A tin-on-chromium substitution (site 2 of 2) in rhodium chromium sulfide RhCr<sub>3</sub>S<sub>6</sub> (R-3) (1 in 9) was studied in DFT-r2SCAN, where its density of states within about 0.4 eV of the Fermi level equals 0.173 states/eV per atom, its spin polarisation near the Fermi level equals -31.19 %, its net spin moment of the cell equals 5.117 μB and its largest spin moment on one atom equals 3.031 μB.
Mg5Pt20Zn13Sn2 (I4) (close pair) was studied in DFT-r2SCAN, where its density of states within about 0.4 eV of the Fermi level equals 0.216 states/eV per atom.
Within SG4, an arsenic-on-germanium substitution (next to 2 Ge and 8 Ti) in titanium tantalum germanide Ti<sub>4</sub>TaGe<sub>3</sub> (C2/c) (1 in 12) is found to have a density of states within about 0.4 eV of the Fermi level of 0.853 states/eV per atom.
Within DFT (LDA), RuIn2 (P4/mmm) is found to have a density of states within about 0.4 eV of the Fermi level of 0.482 states/eV per atom.